Computed values

Within transition-state theory on HSE06-D3(BJ)//r2SCAN+rVV10, the reaction [C2H3O2]* + Mo(PhEt)2 → [C2H3O2]Mo(PhEt)* + PhEt (Mo(PhEt)2 = bis(ethylbenzene)molybdenum) at a full inhibitor layer of acetic acid (bound by AcOH + OH* → C2H3O2* + H2O; 3.4 per nm²) on amorphous SiO2 with 4.1×10¹⁴ OH/cm² (1.45 nm² periodic slab, gas held at 10 Pa) (remark: not checked against measurements; from a constrained structure, not a true saddle; one patch of a glass that a learned potential made; the separated products may be too high; the slab has a lower form; with estimated vibrations) is found to have a log10 of net reaction events per site per second at 150 °C, disregarding competing reactions of -21.5, a log10 of net reaction events per site per second at 250 °C, disregarding competing reactions of -17.7 and a log10 of net reaction events per site per second at 350 °C, disregarding competing reactions of -15.2.
The reaction O-H* + MoO2Cl2 → O-MoO2Cl* + HCl on amorphous HfO2 with 6.7×10¹⁴ OH/cm² (1.19 nm² periodic slab, gas held at 10 Pa) was studied in transition-state theory on rev-vdW-DF2//r2SCAN+rVV10 (remark: this method missed its lab check on sticking probabilities; a lower path may exist; one patch of a glass that a learned potential made; with estimated vibrations), where its log10 of net reaction events per site per second at 150 °C, disregarding competing reactions equals 4.2, its log10 of net reaction events per site per second at 250 °C, disregarding competing reactions equals 4.2, its log10 of net reaction events per site per second at 350 °C, disregarding competing reactions equals 4.2 and its log10 of net reaction events per site per second at 450 °C, disregarding competing reactions equals 4.0.
The reaction [C6H6N]* + Hf(NMe2)4 → NMe2* + [C6H6N]Hf(NMe2)3 (Hf(NMe2)4 = tetrakis(dimethylamido)hafnium) at a full inhibitor layer of aniline (bound by aniline + OH* → C6H6N* + H2O; 4.3 per nm²), less one molecule per cell, on amorphous InGaZnO4 with 6.9×10¹⁴ OH/cm² (1.16 nm² periodic slab, gas held at 10 Pa) was studied in transition-state theory on rev-vdW-DF2//r2SCAN+rVV10 (remark: not checked against measurements; may be too low, as electrons probably enter the slab's coarsely sampled conduction band; one patch of a glass that a learned potential made; the slab has a lower form; with estimated vibrations), where its log10 of net reaction events per site per second at 150 °C, disregarding competing reactions equals -29.5, its log10 of net reaction events per site per second at 250 °C, disregarding competing reactions equals -25.1 and its log10 of net reaction events per site per second at 350 °C, disregarding competing reactions equals -22.0.
Within transition-state theory on rev-vdW-DF2//r2SCAN+rVV10, the reaction Si(OH)(OtBu)3 → C12H27O4Si* + H* (by O-H scission, opening one of the surface's Si-N bonds; Si(OH)(OtBu)3 = tris(tert-butoxy)(hydroxy)silane) on amorphous Si3N4 with 4.3 NH2 and 4.3 NH per nm² (1.16 nm² cell, gas at 10 Pa) (remark: this method missed its lab check on sticking probabilities; a lower path may exist; crowded by its periodic images; its edge-sharing tetrahedra may be unusually reactive; one patch of a glass that a learned potential made; the product can fall back, so it assumes a further step that takes 1 s; the slab has a lower form) is found to have a log10 of net reaction events per site per second at 150 °C, disregarding competing reactions of 1.6, a log10 of net reaction events per site per second at 250 °C, disregarding competing reactions of -1.4, a log10 of net reaction events per site per second at 350 °C, disregarding competing reactions of -3.7 and a log10 of net reaction events per site per second at 450 °C, disregarding competing reactions of -5.4.